crystal; system; method; remark; result
gaseous GeEt2⁺; doublet, cation of: diethylgermanium; ωB97X-D3(BJ); -; ZPE correction 3.530 eV
gaseous BCl3⁺; doublet, cation of: boron trichloride; ωB97X-D3(BJ); -; ZPE correction 0.198 eV
gaseous Ru(NH2)⁻; triplet, anion of: amidoruthenium; ωB97X-D3(BJ); a ground state's spin is unsure; ZPE correction 0.629 eV
gaseous WO2(OMe)⁻; singlet, anion of: methoxodioxotungsten; ωB97X-D3(BJ); -; "ZPE correction 1.280 eV; harmonic frequency of the softest vibrational mode 79 cm^-1; highest harmonic vibrational frequency 3066 cm^-1"
gaseous Ru(acac)3; name: tris(acetylacetonato)ruthenium; ωB97X-D3(BJ); -; ZPE correction 9.335 eV
gaseous GaMe2(NEt2); name: (diethylamido)dimethylgallium; ωB97X-D3(BJ); -; ZPE correction 5.760 eV
gaseous LaCl2(OiPr); name: dichloro(isopropoxo)lanthanum; ωB97X-D3(BJ); -; ZPE correction 2.716 eV
gaseous tmeda; name: tetramethylethylenediamine; ωB97X-D3(BJ); -; ZPE correction 6.108 eV
gaseous ZnH(SH); name: hydrido(sulfanyl)zinc; ωB97X-D3(BJ); -; ZPE correction 0.412 eV
gaseous TaCl3(NH2); name: amidotrichlorotantalum; ωB97X-D3(BJ); -; "ZPE correction 0.778 eV; harmonic frequency of the softest vibrational mode 65 cm^-1; highest harmonic vibrational frequency 3632 cm^-1"
gaseous InMe2(acac); name: (acetylacetonato)dimethylindium; ωB97X-D3(BJ); -; ZPE correction 5.020 eV
gaseous Hf(NH2)3; name: triamidohafnium; ωB97X-D3(BJ); -; ZPE correction 1.964 eV